Q: What does r²SCAN give for trigonal PuSc$_{2}$Ba$_{3}$O$_{9}$ (P$\bar{3}$m1, No. 164)?
A: The mean atomic volume is 14.8 Å3/atom.

Q: What does r²SCAN give for monoclinic AlBiSr$_{2}$O$_{6}$ (P2$_{1}$/c, No. 14)?
A: The effective electron mass in the b direction is 0.45 m₀, the m$_{e}$* (7° from c*) is 0.54 m₀ and the effective electron mass at 7° to the a direction is 0.58 m₀.

Task: estimate the r²SCAN result for hexagonal SnRuY (P$\bar{6}$2m, No. 189).
Answer: average Y Bader charge 1.62 e, average Ru Bader charge -1.41 e and average Sn Bader charge -0.21 e

Task: estimate the r²SCAN result for In10SnS14 (Pm).
Answer: principal EFG component V$_{zz}$ at the Sn site -6.06 ×10²¹ V/m² and asymmetry parameter of the electric field gradient at Sn 0.52

Task: estimate the r²SCAN result for tetragonal Mo$_{4}$VNb$_{5}$ (P4/mmm, No. 123).
Answer: shear modulus μ 64.9 GPa, Young's modulus 175 GPa, Poisson ratio 0.35, density ρ 9.01 g/cm^3, bulk modulus (K) 196 GPa and universal anisotropy index (5G_V/G$_{R}$ + K$_{V}$/K$_{R}$ − 6) 1.0

Q: What does r²SCAN give for rhombohedral Al$_{7}$Au$_{3}$Ce (R$\bar{3}$c, No. 167)?
A: The formation energy from the elements is -0.55 eV per atom.

Q: What does r²SCAN give for LaGd(PO4)2 (I-4m2)?
A: The depth of the opposite-spin VBM below the overall VBM is 0.00 eV and the energy of the other spin channel's band edge above the conduction band minimum is 1.31 eV.

Task: estimate the r2SCAN+rVV10 result for trigonal Nb$_{3}$TeICl$_{6}$ (P3m1, No. 156).
Answer: pressure coefficient of the band gap dE_g/dP 6.4 meV/GPa, theoretical volumetric deformation potential of the energy gap -0.13 eV, theoretical hydrostatic deformation potential of the lowest direct gap (dE/d ln V) -0.13 eV and bulk modulus (K) 19.6 GPa

Task: estimate the r2SCAN+rVV10 result for orthorhombic tetraphosphorus trisulfide (Pnma, No. 62).
Answer: mean atoms-in-molecules (AIM) basin volume for P 22.2 Å^3 and mean atoms-in-molecules (AIM) basin volume for S 27.2 Å^3

Q: What does r²SCAN give for rhombohedral Al$_{3}$RhSc$_{2}$ (R$\bar{3}$m, No. 166)?
A: The CIELAB lightness L* is 79, the CIELAB a* (+ red, − green) is 2, the CIELAB b* (+ yellow, − blue) is 12 and the CIELAB chroma C* is 13.

Task: estimate the r²SCAN result for monoclinic Zn$_{2}$Au$_{5}$Ba$_{5}$ (C2/m, No. 12).
Answer: N_5d(E$_{F}$) of Ba in states/(eV·Ba atom) 0.99, N_5d(E$_{F}$) of Au in states/(eV·Au atom) 0.046 and N_3d(E$_{F}$) of Zn in states/(eV·Zn atom) 0.006

Q: What does GW (G₀W₀@r2SCAN) give for MgZnSeS (P3m1)?
A: The theoretical smallest direct gap is 3.64 eV, the quasiparticle renormalization factor Z at the VBM is 0.79, the QP weight at the CBM is 0.82, the theoretical E$_{g}$ (with SOC) is 3.53 eV and the theoretical direct band gap with SOC is 3.53 eV.

Q: What does r2SCAN+U+rVV10 give for tetragonal CuSr$_{2}$O$_{2}$Br$_{2}$ (I4/mmm, No. 139)?
A: The net magnetic moment μ is 0.00 Bohr magnetons per atom.

Q: What does r²SCAN give for tetragonal BeBa$_{2}$N$_{2}$ (I4/mmm, No. 139)?
A: The unsigned quadrupole coupling constant (QCC) of Be is 2.09 MHz, the position of the highest-frequency peak in the beryllium NQR spectrum is 1.05 MHz, the principal EFG component V$_{zz}$ at the N site is -1.17 ×10²¹ V/m², the asymmetry parameter of the electric field gradient at N is 0.00, the unsigned quadrupole coupling constant (QCC) of N is 0.581 MHz and the position of the highest-frequency peak in the nitrogen NQR spectrum is 0.435 MHz.

Task: estimate the r²SCAN result for RuB2 (Pmmn).
Answer: unscreened plasma energy of the conduction electrons 3.67 eV, smallest principal Drude plasma energy ħω_p 3.27 eV, opaque-surface solar absorptance α$_{sol}$ 52 %, T$_{vis}$ of a 10 nm film 26 %, width of the photon-energy range with hyperbolic dispersion 0.00 eV and interband ε$_{2}$ averaged over 800–2500 nm 17

Q: What does r²SCAN give for orthorhombic AlAu$_{2}$Ag$_{2}$ (Cmc2$_{1}$, No. 36)?
A: The interband ε$_{2}$ averaged over 800–2500 nm is 42.

Task: estimate the r2SCAN+rVV10 result for rhombohedral MoV$_{4}$Se$_{10}$ (R3m, No. 160).
Answer: bulk modulus B$_{0}$ 44 GPa

Task: estimate the r²SCAN result for tetragonal In$_{3}$HgBa (I4mm, No. 107).
Answer: formation energy from the elements -0.51 eV per atom

Task: estimate the r2SCAN + spin-orbit coupling result for rhombohedral trizinc tellurate (R3, No. 146).
Answer: hole-band spin splitting 19 meV and conduction-electron spin splitting 0.00 meV

Q: What does r2SCAN + spin-orbit coupling give for monoclinic C$_{13}$H$_{8}$F$_{2}$N$_{4}$S (C2/c, No. 15)?
A: The hole-band spin splitting is 0.00 meV, the spin-splitting coefficient α$_{VB}$ is 0.00 eV Å, the conduction-electron spin splitting is 0.00 meV and the conduction band spin splitting parameter α$_{c}$ is 0.00 eV Å.

Task: estimate the r2SCAN+rVV10 result for monoclinic C$_{14}$H$_{13}$AgClN$_{5}$O$_{4}$ (P2$_{1}$/m, No. 11).
Answer: theoretical electronic band gap 1.72 eV

Task: estimate the r²SCAN result for rhombohedral NpPa$_{6}$N$_{12}$ (R$\bar{3}$, No. 148).
Answer: in-plane (ab) electron effective mass 36 m₀ and m$_{e}$* along c 38 m₀

Q: What does r2SCAN+rVV10 give for rhombohedral CaRb$_{4}$Cl$_{6}$ (R$\bar{3}$c, No. 167)?
A: The principal EFG component V$_{zz}$ at the Ca site is -0.038 ×10²¹ V/m², the asymmetry parameter of the electric field gradient at Ca is 0.00, the unsigned quadrupole coupling constant (QCC) of Ca is 0.038 MHz, the position of the highest-frequency peak in the calcium NQR spectrum is 0.008 MHz, the principal EFG component V$_{zz}$ at the Cl site is 1.71 ×10²¹ V/m² and the asymmetry parameter of the electric field gradient at Cl is 0.69.

Task: estimate the r²SCAN result for trigonal AlGa$_{6}$Ca$_{2}$ (P$\bar{3}$m1, No. 164).
Answer: unscreened plasma energy of the conduction electrons 5.17 eV, smallest principal Drude plasma energy ħω_p 3.33 eV, lowest plasmon frequency 13.49 eV, plasmonic quality factor −ε$_{1}$/ε$_{2}$ at 633 nm 0.27, opaque-surface solar absorptance α$_{sol}$ 30 % and T$_{vis}$ of a 10 nm film 15 %

Task: estimate the r²SCAN result for Ti4Rh3Ir (P4/mmm).
Answer: unscreened plasma energy of the conduction electrons 5.33 eV, smallest principal Drude plasma energy ħω_p 4.80 eV, lowest plasmon frequency 11.96 eV, opaque-surface solar absorptance α$_{sol}$ 42 %, T$_{vis}$ of a 10 nm film 21 % and width of the photon-energy range with hyperbolic dispersion 0.00 eV

Task: estimate the r2SCAN+U result for beta-iron(III) phosphate.
Answer: average Fe Bader charge 2.00 e, average P Bader charge 3.92 e and average O Bader charge -1.48 e

Q: What does r²SCAN give for tetragonal Zn$_{2}$FeV (I4/mmm, No. 139)?
A: The bulk modulus B$_{0}$ is 116 GPa.

Q: What does r2SCAN+rVV10 give for CH6BeBr3P (Pc)?
A: The E$_{hull}$ is 0.0 meV/atom, the cohesive energy is 3.29 eV per atom and the density ρ is 2.62 g/cm^3.

Task: estimate the r2SCAN + spin-orbit coupling result for tetragonal CuNi (I4$_{1}$/amd, No. 141).
Answer: orbital moment of Ni for c-axis magnetisation 0.046 Bohr magnetons and orbital moment μ$_{L}$ of Ni for spins parallel to the a axis 0.046 Bohr magnetons

Task: estimate the r²SCAN result for Pr2NCl3 (Ibam).
Answer: mean atoms-in-molecules (AIM) basin volume for Pr 19.9 Å^3, mean atoms-in-molecules (AIM) basin volume for N 15.7 Å^3 and mean atoms-in-molecules (AIM) basin volume for Cl 30.0 Å^3

Q: What does HSE give for C10H13NO2S (P-1)?
A: The theoretical electronic band gap is 4.97 eV.

Task: estimate the HSE result for monoclinic TlLiKF$_{5}$ (C2/c, No. 15).
Answer: theoretical electronic band gap 5.24 eV